DFT results

Calculations on [Ru(C$_{2}$H$_{7}$NO)(OH)(H$_{2}$O)$_{4}$]⁺ in aqueous solution (octahedral, singlet, ligand bound by 1 amine N, protonated at alcohol O; ligand, in any protonation state: ethanolamine) with ωB97M-V/SMD//B3LYP-D4 with no outer waters yield an IAO charge on Ru of 0.85 e, an intrinsic atomic orbital charge on the ethanolamine ligand of 0.19 e, a mean IAO charge of the aqua ligands of 0.13 e, an IAO partial charge of the OH ligand of -0.58 e and a partial charge on the most positive H atom from intrinsic atomic orbital analysis of 0.432 e.